Calculated properties

transition-state theory on r²SCAN+rVV10 gives the reaction Ru(tmm)(CO)3 → Ru(tmm)(CO)2* + CO* (Ru(tmm)(CO)3 = tricarbonyl(trimethylenemethane)ruthenium) at a full inhibitor layer of butylsilane (bound by SiH3(nBu) → SiC4H10* + H2; 6.3 per nm²), less one molecule per cell, on bare Ru(0001) surface (1.57 nm² cell, gas at 10 Pa) (remark: not checked against measurements; a higher saddle may lie on the way; a spectator ligand has slipped on or left its metal; from a constrained structure, not a true saddle; other bonds change too; the inhibitors move aside, over an unknown barrier; the reference layer relaxed to a lower form; with estimated vibrations) a Arrhenius activation energy of the reaction from the adsorbed state (250 °C) of 2.54 eV, a log10 of the prefactor of the reaction from the adsorbed state in s⁻¹ (250 °C) of 12.5, a log10 of the rate constant of the reaction from the adsorbed state in s⁻¹ (250 °C) of -12.0, a log10 of the reverse rate constant in s⁻¹ (250 °C) of 10.1 and a log10 of the forward rate per site in s⁻¹, ignoring the reverse reaction (250 °C) of -22.5. transition-state theory on ωB97M-V//r²SCAN+rVV10 gives the reaction Mo(NtBu)2(NMe2)* + H2 → MoH(NtBu)(NHtBu)(NMe2)* on O-Mo(NtBu)2(NMe2)* on amorphous HfO₂ (6.7 OH nm⁻²) formed from (tBuN)2(NMe2)2Mo and O-H* by HNMe2 elimination (2.39 nm² cell, gas at 10 Pa) (remark: not checked against measurements; one patch of a glass that a learned potential made; other bonds change too; the reference surface relaxed to a lower form; with estimated vibrations) a Arrhenius activation energy of the reaction from the adsorbed state (250 °C) of 1.47 eV, a log10 of the rate constant of the reaction from the adsorbed state in s⁻¹ (250 °C) of -4.0, a log10 of the reverse rate constant in s⁻¹ (250 °C) of 0.6 and a log10 of the forward rate per site in s⁻¹, ignoring the reverse reaction (250 °C) of -11.5. optB88-vdW//r²SCAN+rVV10 predicts that the reaction Ru(acac)2(CO)2 → C12H13O6Ru* + H* (by C-H scission, with the H going to the surface's N; Ru(acac)2(CO)2 = bis(acetylacetonato)dicarbonylruthenium) at a full inhibitor layer of butanethiol (bound by BuSH → C4H9S* + ½ H2; 5.6 per nm²) on clean (100) surface of TiN (1.78 nm² cell) (remark: not checked against measurements; from a constrained structure, not a true saddle; the inhibitors move aside, over an unknown barrier; the reference layer relaxed to a lower form) has a transition-state energy (relative to the separated reactants) of 4.82 eV, an activation barrier (from the adsorbed state) of 5.47 eV and a shift of the transition-state energy by the inhibitor (inhibited less uninhibited surface, each at its best site) of 6.72 eV. transition-state theory on optB88-vdW//r²SCAN+rVV10 gives the reaction Hf(NMe2)4 → C8H23HfN4* + H* (by C-H scission; Hf(NMe2)4 = tetrakis(dimethylamido)hafnium) at a full inhibitor layer of (dimethylamino)dimethyl(3,3,3-trifluoropropyl)silane (bound by SiMe2(C2H4CF3)(NMe2) → SiC6H13NF3* + CH3*; 1.3 per nm²) on bare W(110) surface (1.48 nm² cell, gas at 10 Pa) (remark: not checked against measurements; an unconfirmed saddle; assumes that the H is carried off; the inhibitors move aside, over an unknown barrier; with estimated vibrations) a log10 of the net rate per site in s⁻¹, ignoring competing reactions (150 °C) of 2.5, a log10 of the net rate per site in s⁻¹, ignoring competing reactions (250 °C) of 1.0 and a log10 of the net rate per site in s⁻¹, ignoring competing reactions (350 °C) of -0.2.